Calculated properties

An O atom (bonded to 3 Zn; 2.94 Å from the defect) at an O vacancy holding one H (charge -1; as H on metal; the missing O was bonded to 1 In, 1 Ga and 1 Zn; nearest metals Ga at 1.8 Å, Zn at 2.1 Å, In at 2.3 Å, Zn at 2.9 Å and Zn at 3.2 Å) in low-density a-InGaZnO4 model with ρ = 5.24 g·cm⁻³ was studied in HSE06 on r²SCAN geometries (remark: such values missed their lab check; a learned potential made the glass; it may ionize in a larger cell; metals trap two of the electrons, and in HSE06 such forms are almost never as stable as charge +1), where its quadrupole coupling C_Q of ¹⁷O equals 4.01 MHz. Within B3LYP-D4/C-PCM, the intermediate in the aqueous cleavage of the Si-O bond of SiH(OSiH3)2-OSiH3 (a cluster model of hydrogen silsesquioxane) by water (helped by H3PO4) (3 further explicit waters, etchant at 1 mol/L, associative path; at this point: adduct) is found to have a Si-O distance (bond to the leaving group) of 1.671 Å. Within r²SCAN+rVV10, AlCl3 adsorbed on a free monolayer of h-BN (coverage 0.74 per nm², intact) is found to have a deformation energy of the surface of 0.45 eV, a deformation energy of the adsorbate of 0.50 eV, an interaction energy of the deformed adsorbate and surface of -1.77 eV, a nonlocal dispersion term of the adsorption energy of -0.31 eV, a zero-point energy change on adsorption of 0.03 eV and a highest harmonic wavenumber of the adsorbate of 554 cm-1. the aqueous half-reaction [CrO3Cl]⁻ + 2 H2O + 3 H⁺ + 3 e⁻ ⇌ [CrCl(OH)3(H2O)2]⁻ was studied in LC-ωPBE-D3(BJ)/SMD//B3LYP-D4 with no outer waters (remark: the same calculation in ωB97M-V/SMD missed its lab check; the method's mean absolute error on like measurements is 0.44 V), where its standard reduction potential vs SHE equals 1.07 V.